Formula, Space group, System, Method, Result
C4SiGe5, Cm, -, GGA-PBEsol, lowest optical phonon at the zone centre (negative if imaginary) 90.13 cm⁻¹
SrAg2Se2, P-3m1, -, r²SCAN, lowest optical phonon at the zone centre (negative if imaginary) 50.76 cm⁻¹
HfTi2C2N, P3m1, -, PET-OMat-S (machine-learned potential), lowest optical phonon at the zone centre (negative if imaginary) 134.3 cm⁻¹
orthorhombic InSbS3, Cmc21, under uniaxial strain of +1.2% in the [010] direction, PET-OMat-S+D3(BJ) (machine-learned potential), lowest optical phonon at the zone centre (negative if imaginary) 30.72 cm⁻¹
tetragonal ScSeF, P4/nmm, -, PET-MAD-S 1.6 (machine-learned potential), lowest optical phonon at the zone centre (negative if imaginary) 97.02 cm⁻¹; mean lattice thermal conductivity at 300 K 2.688 W/(m K); lattice thermal conductivity across the c axis at 300 K 3.259 W/(m K); lattice thermal conductivity along the c axis at 300 K 1.546 W/(m K); mean lattice thermal conductivity at 300 K with a single isotope of each element 2.703 W/(m K)
tetragonal ordered Mg0.5Zn0.5PbAs2, I-4, "[100] axis strained by +2.4%, remaining dimensions unchanged", PET-OMat-S (machine-learned potential), lowest optical phonon at the zone centre (negative if imaginary) 47.19 cm⁻¹
Ba2SrAs2, P-3m1, -0.75% biaxial strain in the (0001) plane, HSE, lowest optical phonon at the zone centre (negative if imaginary) 70.23 cm⁻¹
tetragonal Ba2ZnO2ClBr, I4mm, -, GAM, lowest optical phonon at the zone centre (negative if imaginary) 56.75 cm⁻¹; mean electronic relative permittivity 3.830; long-wavelength refractive index (mean over directions) 1.957; birefringence (extraordinary less ordinary index) -0.061
tetragonal Pt3Cd, P4/mmm, -, DFT-LDA, lowest optical phonon at the zone centre (negative if imaginary) 72.69 cm⁻¹
monoclinic La2Rh2Ag, P2/m, biaxially strained by +2.4% in the (001) plane, PET-MAD-S 1.6 (machine-learned potential), lowest optical phonon at the zone centre (negative if imaginary) 48.60 cm⁻¹
chalcopyrite BeSiN2, -, at 2.5 GPa, GGA-PBEsol, lowest optical phonon at the zone centre (negative if imaginary) 429.3 cm⁻¹; mean lattice thermal conductivity at 300 K 202.6 W/(m K); lattice thermal conductivity across the c axis at 300 K 192.3 W/(m K); lattice thermal conductivity along the c axis at 300 K 223.2 W/(m K); mean lattice thermal conductivity at 300 K with a single isotope of each element 212.9 W/(m K)
trigonal Ti3Sn2S5Se5, P3m1, -, r2SCAN+D3(BJ), lowest optical phonon at the zone centre (negative if imaginary) 14.81 cm⁻¹
cubic Hf2IrCu, Fm-3m, constrained to the Hf2FeCu lattice, GGA-PBEsol, lowest optical phonon at the zone centre (negative if imaginary) 103.5 cm⁻¹
tetragonal ordered Mg0.4Cd0.2Zn0.4Te, I-4m2, -, r²SCAN, lowest optical phonon at the zone centre (negative if imaginary) 34.14 cm⁻¹; mean lattice thermal conductivity at 300 K 6.407 W/(m K); lattice thermal conductivity across the c axis at 300 K 7.511 W/(m K); mean lattice thermal conductivity at 300 K with a single isotope of each element 6.607 W/(m K)
tetragonal SrFe2SiP, I4mm, -, r²SCAN, lowest optical phonon at the zone centre (negative if imaginary) 142.0 cm⁻¹
orthorhombic MgTi2O5, Cmcm, constrained to the MgCr2O5 lattice, r²SCAN, lowest optical phonon at the zone centre (negative if imaginary) -148.0 cm⁻¹